| compound | space group | method | result |
|---|---|---|---|
| Sr4MgO5 | I4/mmm | OFR2 | CBM effective mass 0.59 m_e |
| YSiO | R-3m | DFT-r2SCAN | lattice parameter a 3.782 Å; lattice parameter c 24.99 Å; calculated density 4.279 g/cc; mean NN distance 2.298 Å |